{"compound": "wurtzite gallium nitride", "space_group": "P63mc, hexagonal", "system": "nitrogen antisite on the gallium site, charge +3, spin 1/2, about Cs symmetry, nucleus: Ga with 4 N at 1.93 to 1.97 Å, 4.96 Å from the atom with the most spin", "method": "hybrid DFT (HSE06)", "remark": "rough, as it's sensitive to the k-mesh; the isotropic part lacks core polarization", "⁶⁹Ga principal hyperfine coupling constant (smallest in magnitude) [MHz]": -3.20, "gallium-69 hyperfine parameter along the principal axis of second-strongest coupling [MHz]": -4.31, "⁶⁹Ga A-tensor eigenvalue of largest magnitude [MHz]": -4.33}